DFT (r2SCAN) predicts that SrMo2O5 (space group R-3m) has a magnetic moment of 0.0 μ_B/atom.

r2SCAN+rVV10 predicts that NbSeF2 (space group P-1) has a magnetic moment of 0.0 μ_B/atom.